DFT results

formula, case, functional, remark, shortest bond length Zn-O [Å], longest bond length Zn-O [Å]
amorphous InGaZnO4 with 6.9 OH per nm², "surface Zn atom (bonded to 5 O; 2.5 Å below the adsorbate-free surface's top heavy atom) beside reacted AlMe3 (split into C2H6Al (on O) and CH3 (on Ga)), coverage 0.86 per nm²", r2SCAN+rVV10, "one small patch, and a learned potential made the glass; the surface is metastable, as it has a lower form; other products may be lower", 1.91, 2.21